Calculations on triclinic Sc2GeSe4 (P1) (P1 chemical order, 61% hetero-pairs) with r2SCAN meta-GGA yield an average electron effective mass of 1.09 m_0.

With DFT-LDA, we obtain for hexagonal ZrGe2 (P6/mmm) (remark: doubtful: it includes the strain energy of another functional's geometry) a structural energy difference relative to the P6222 form of 429.9 meV per atom.